Computed values

With r²SCANh, we obtain for a neutral Lu vacancy in KLuW2O8 [C2/c] (48-atom cell) a calculated maximum gap around the Fermi energy of 2.238 eV, a calculated ε(lowest unoccupied) − ε(highest occupied) of 0.319 eV, a total spin magnetic moment of the cell of 1 μ_B and a highest spin moment of any atom of 0.701 μ_B. With B3LYP, we obtain for As2Cu3O8 [P-1, triclinic] (remark: not the ground state) a calculated maximum gap around the Fermi energy of 3.058 eV, a calculated ε(lowest unoccupied) − ε(highest occupied) of 3.058 eV and a highest spin moment of any atom of 0.754 μ_B. Calculations on a F atom occupying an O lattice site (F_O) (site 1 of 3) in Mg3MnO4 [Pmmm, orthorhombic] (substitution level 1/16) with DFT (r2SCAN) yield a calculated maximum gap around the Fermi energy of 1.979 eV and a calculated ε(lowest unoccupied) − ε(highest occupied) of 0.000 eV. Calculations on AgCr2H4O10Sc [P-1, triclinic] with r²SCAN+rVV10 yield a calculated maximum gap around the Fermi energy of 1.685 eV and a calculated ε(lowest unoccupied) − ε(highest occupied) of 1.685 eV. As measured, undoped CdSnO3 (ilmenite, R-3) has a band gap of 3.07 eV. Calculations on a Bi atom occupying a Sn lattice site (Bi_Sn) in ilmenite cadmium metastannate [R-3, rhombohedral] (substitution level 1/8) with M06-SX yield a calculated maximum gap around the Fermi energy of 1.363 eV, a calculated ε(lowest unoccupied) − ε(highest occupied) of 0.451 eV, a total spin magnetic moment of the cell of 1 μ_B and a highest spin moment of any atom of 0.184 μ_B. With DFT (r2SCAN), we obtain for BaCaCdSb2 [Cmc2_1, orthorhombic] a calculated maximum gap around the Fermi energy of 0.645 eV and a calculated ε(lowest unoccupied) − ε(highest occupied) of 0.645 eV. Calculations on a Sb atom occupying a Bi lattice site (Sb_Bi) (site 1 of 2) in Bi2O5Sr2 [Pnma, orthorhombic] (substitution level 1/8) with hybrid DFT (HSE06) yield a calculated maximum gap around the Fermi energy of 3.075 eV and a calculated ε(lowest unoccupied) − ε(highest occupied) of 3.075 eV. With DD-RSH-CAM, we obtain for Cl substituting for H (site 1 of 3) in FrRb4H5 [Immm] (1 in 15) a calculated maximum gap around the Fermi energy of 5.598 eV and a calculated ε(lowest unoccupied) − ε(highest occupied) of 5.598 eV.